DFT results

We ran DFT (PBEsol) on Cs<sub>2</sub>GdAgCl<sub>6</sub> (Fm-3m, no. 225) and found that its net moment is 0.70 μB per atom.